DFT results

RPBE on rescaled r2SCAN geometries run on Co1 Si1 in #198, freestanding 0.76 nm (111) film, asymmetric 12-layer slab, Co-terminated top cut 0.71 Å above the underlying Si layer, ordered O adlayer of 3 atoms nm⁻² on top, 300 K, transport direction [10-1] (remark: not checked against measurements; functionals differ widely on its moments) finished: width-normalized ballistic conductance = 1.80 G₀/nm, ballistic conductance per unit area = 0.181 ×10¹⁵ S/m², per-area ballistic conductance ratio (G/A)/(G/A)_bulk = 2.39, electrical conductivity normalized to the bulk value for the same constant relaxation time = 1.77, majority-spin fraction of the ballistic conductance = 49 %, ballistic conductance relative to the clean film along the same crystal direction = 0.674
HISS run on regular Si–O bond near the SiO2/Al0.25Ga0.75N interface on the polar faces, 1.6 Å into the amorphous SiO2 from interface 1, the metal face, (0001), of Al0.25Ga0.75N against SiO2, total charge 0, reaction: Si-O + HF → Si-F + H-O (remark: one path at one site in one model; may include a change elsewhere in the stack; not checked against measurements) finished: forward barrier height = 1.65 eV, E_TS − E_FS = 2.98 eV, reaction energy, ΔE = -1.33 eV
DD-r2SCAN + one-dimensional multiphonon theory with HSE06 coupling run on rutile GeO2, cobalt substituting for germanium, spin-polarized, total moment 0 μB at charge state -1 and 1 μB at charge state -2, not the lowest-energy structure but a metastable one at charge state -2 (remark: a lower electronic state was found; a real capture probably passes through an excited state; such values missed their lab check badly, and real capture can be far faster) finished: direct multiphonon electron capture cross-section at room temperature, charge state -1 = 1e-16 cm²
HSE06 run on alpha-Al2O3 in R-3c, Mg on Al's site next to Mg on Al's site, charge +1, spin 3/2, about C1 symmetry, nucleus: O with 4 Al at 1.87 to 2.04 Å, 2.49 Å from the atom with the most spin (remark: the ground state is unsure) finished: ¹⁷O isotropic hyperfine coupling constant = -6.48 MHz, anisotropic ¹⁷O hyperfine coupling constant b (A∥ = a + 2b) = -9.37 MHz, e²qQ/h for ¹⁷O = -1.21 MHz, η_Q = 0.84, Voronoi spin population of the atom = 0.163 electrons, s-projected spin magnetization within the atom's PAW sphere = 0.004 electrons
LAK on r2SCAN geometries run on amorphous multicomponent oxide with In, Ga and Zn cations in a mole ratio of 5:1:3, O atom (neighbours Zn at 1.92 Å (which has 3 O), In at 2.08 Å (5 O), In at 2.15 Å (5 O), In at 2.57 Å (5 O); 2.55 Å from the defect) at an O vacancy holding one H (charge -1; as H on metal; the missing O was bonded to 4 In; nearest metals In at 1.7 Å, In at 1.8 Å, In at 2.2 Å, In at 2.4 Å and Zn at 3.2 Å) (remark: such values missed their lab check; a learned potential made the glass; it may ionize in a larger cell; metals trap two of the electrons, and in HSE06 such forms are almost never as stable as charge +1) finished: NQCC C_Q for ¹⁷O = 2.39 MHz, asymmetry parameter η of the electric field gradient tensor = 0.15
ωB97X-D3(BJ) run on the transition state of the gas-phase ligand exchange SnH(CH3)3 + BH3 → SnH2(CH3)2 + BH2CH3, singlet path finished: breaking tin–carbon bond distance = 2.23 Å, Mayer bond order (MBO) of the Sn–C bond being broken = 0.69, breaking boron–hydrogen bond distance = 1.21 Å, Mayer bond order (MBO) of the B–H bond being broken = 0.84, interatomic distance R(Sn-H) of the incipient bond = 2.34 Å, MBO of the forming Sn–H bond = 0.11
optB86b-vdW on r2SCAN geometries run on Al1 C1 V2 in #194, vacancy-mediated migration of yttrium, on the Al sublattice, in a pair with one Al vacancy (remark: the same calculation in r2SCAN missed its lab check; an upper bound; diffusion in real samples may be far faster) finished: E_a for diffusion, equilibrium c_v, vs. bulk Al = 3.34 eV
RPBE ΔSCF on r2SCAN+rVV10 geometries run on bare C54-TiSi2(001), N atom (bonded to H, and to 2 Si and 2 Ti of the surface) of intact adsorbed NH, coverage 0.64 per nm² (remark: not checked against measurements; the thin slab distorts; the surface is metastable, as it has a lower form) finished: N 1s BE shift from N with 3 bonded H neighbors in NH3 vapor (WF of the adsorbate-free surface added) = -3.24 eV
ωB97M-V//ωB97X-D3(BJ) run on gas-phase oxygen atom transfer (OAT) reaction of Mo(CH2CHCHCH2)2 with N2O forming MoO(CH2CHCHCH2)2 and N2 (remark: this method missed its lab check on activation energies; a far lower saddle may exist) finished: enthalpy barrier at 298 K with respect to the free reactants on the triplet potential energy surface = -48.8 kJ/mol
r2SCAN+rVV10 run on chlorinated (-111)-oriented slab of monoclinic HfO2 with 9.2 × 10¹⁴ chlorine atoms per cm², reaction Hf* + 4 Cl* + 4 CF3COOH(g) → Hf vacancy + Hf(CF3COO)4(g) + 4 HCl(g) at a top Hf atom (originally bonded to 4 O and 3 Cl), simulation cell with a 1.31 nm² cross-section parallel to the surface (remark: this method missed its lab check on which materials etch; includes the strain of a crowded layer; may include a rearrangement of the surface) finished: overall reaction energy per removed atom = 1.37 eV
r2SCAN ΔSCF on r2SCAN+rVV10 geometries run on bare amorphous InGaZnO4, F atom (bonded to C; F-C 1.34 Å; one of 3 alike) of intact adsorbed hexafluoroacetylacetone (enol), coverage 0.86 per nm² (remark: not checked against measurements; one small patch, and a learned potential made the glass; at best metastable, as a reacted form is lower; a bond of the surface opens) finished: F 1s binding energy shift with respect to F bonded to C in Hhfac vapor, average of 3 like atoms = -0.99 eV, initial-state part of the F 1s shift (relative to F bonded to C in gaseous Hhfac, a mean over 3 such atoms) = -0.20 eV, final-state (screening) part of the F 1s shift (relative to F bonded to C in gaseous Hhfac, a mean over 3 such atoms) = -0.79 eV
r2SCAN-D4/SMD//B3LYP-D4 with no outer waters run on the aqueous conversion of [Ce(C4H2O4)(H2O)8]⁺ (capped square antiprismatic, doublet, ligand bound by 1 carboxyl O) to [Ce(C4H2O4)(H2O)6]⁺ (square antiprismatic, doublet, ligand bound by 2 carboxyl O), balanced by liquid water; ligand, in any protonation state: maleate (remark: not checked against measurements; Ce's f orbital was held fixed, which can move it by several kJ/mol) finished: ΔG°(25 °C) = -10.8 kJ/mol
r2SCAN+rVV10 run on single Co adatom on Zn(1 ML, pseudomorphic)/Cu(100) (remark: this method missed its lab check on metal adatoms; the adatom is metastable, as it's lower once it enters or rearranges the surface; the adatom is partly embedded, or the surface buckles under it; the added element's arrangement is assumed) finished: adsorption energy referenced to the isolated gas-phase atom (negative if bound) = -3.542 eV
r2SCAN with half a core hole run on non-crystalline In-Zn oxide of metal composition In:Zn = 1:2, O atom (neighbours Zn at 2.00 Å (which has 3 O), Zn at 2.02 Å (4 O), In at 2.11 Å (4 O), In at 2.31 Å (6 O); 2.66 Å from the defect) at an O vacancy (charge 0; the missing O was bonded to 2 In and 2 Zn; nearest metals In at 1.8 Å, Zn at 1.8 Å, Zn at 2.5 Å, In at 2.7 Å and Zn at 3.1 Å), 1 eV broadening, energies calibrated against the measured ZnO peak (remark: not checked against measurements; a learned potential made the glass) finished: O K-edge absorption intensity at the top of peak 1 of 2 (as a cross section) = 1.15 Mb, O K-edge XAS peak cross-section (peak 2 of 2) = 0.48 Mb
harmonic transition-state theory on RPBE//rev-vdW-DF2 run on surface reaction cyclo[C(CH3)N(CH3)SiN(CH3)](ads) → SiN(C(CH3)(NCH3))(CH3)(ads) on Ni(111) finished: log10(k_f/s⁻¹) at 200 °C = 8.3, log10(k_f/s⁻¹) at 300 °C = 9.1, log10(k_f/s⁻¹) at 400 °C = 9.7, log10 of the reverse rate constant in s⁻¹ at 300 °C = -0.3
rev-vdW-DF2 run on antiparallel bilayer of CdI2-type ZnBr2 on ZrS2 with AbC AcB stacking, anion positions in capital letters, lowest plane first, strained to remove the lattice mismatch (remark: not checked against measurements) finished: E_v vs. top-surface vacuum level = -6.545 eV, E_C − E_vac,top = -5.333 eV